Computed values

According to TM, AgCuS6 (C2/m) has a density of states N(E) averaged over approximately E$_F$ ± 0.2 eV of 0.345 states/eV per atom. At the DFT (PBEsol) level, the (100) face of CsRbPdS$_2$ (Imm2) (11.0 Å film) shows an ionization potential of 2.56 eV. At the DFT (PBEsol) level, SmRh (Pm-3m) shows a density of states N(E) averaged over approximately E$_F$ ± 0.2 eV of 5.673 states/eV per atom, an avg. Fermi velocity v$_F$ of 0.879 10⁵ m/s, a spin polarisation of the electronic states near the Fermi level of 89.97 % and a largest on-site spin moment of 5.431 μB. At the r2SCAN meta-GGA level, Ni$_4$CuAl$_5$ (P4/mmm) shows a computed E$_g$ of 0.00 eV. According to vdW-DF2, the (100) surface of InGa2AlO6 (C2/c) (9.3 Å film) has an ionization potential of 7.55 eV. According to r2SCAN meta-GGA, the (100) face of ordered Ta$_{0.5}$Nb$_{1.5}$C (Pmn2$_1$) (9.2 Å film) has a γ$_{surf}$ of 3.33 J/m2. At the HSE12+SOC level, SbSeCl (R-3m) shows a computed direct band gap of 1.486 eV and a direction-averaged hole mass m$_h$ (harmonic mean) of 1.138 m0. At the DFT (PBEsol) level, Yb$_4$Rh$_7$Sb$_6$ (Im-3m) shows a density of states N(E) averaged over approximately E$_F$ ± 0.4 eV of 3.949 states/eV per atom. At the GW (G₀W₀@r²SCAN) level, ordered Mg$_{0.25}$Hg$_{0.25}$Zn$_{0.5}$Te$_{0.25}$Se$_{0.75}$ (Cm) shows a computed E$_g$ of 1.95 eV. At the HSE06 hybrid DFT level, the (10-10) face of BaPt$_3$ (R-3m) (5.2 Å film) shows a work function Φ of 3.39 eV. At the optPBE-vdW level, Ti$_3$NbGe$_8$ (C222) shows a density of states N(E) averaged over approximately E$_F$ ± 0.4 eV of 0.347 states/eV per atom. At the DFT-LDA level, neutral interstitial F in ordered ZrW$_{0.5}$Mo$_{0.5}$S$_4$ (Pmm2) (24-atom cell, from the pure elements) (remark: doubtful: it includes the strain energy of another functional's geometry) shows a formation energy E$_f$ of -1.98 eV. At the MACE-MPA-0 (machine-learned potential) level, BaMgAu (P-62m) shows an enthalpy of formation of -0.53 eV per atom. According to r²SCAN+rVV10, the (100) face of LiFeO$_3$ (Pnna) (9.5 Å film) (remark: not the ground state) has a net magnetic moment μ of 0.60 μB per atom. At the r2SCAN meta-GGA level, NiAuSn4 (P4/mmm) shows a density of states N(E) averaged over approximately E$_F$ ± 0.4 eV of 0.424 states/eV per atom, a Voigt–Reuss–Hill shear modulus of 13.01 GPa, a VRH Young's modulus of 37.09 GPa, a C11 of 112.7 GPa, a C12 of 76.22 GPa and a C13 of 60.46 GPa. According to DFT (PBEsol), the (11-20) face of SrHOCl (P6$_3$mc) (6.2 Å film) has a γ$_{surf}$ of 0.48 J/m2.